crystal, functional, remark, H interstitial migration barrier along [001] [eV], H interstitial migration barrier along [1-30] [eV]
GB diffusion of H in bcc W (along the Σ5(310)[001] STGB), r²SCAN, this method missed its lab check, 0.36, 0.65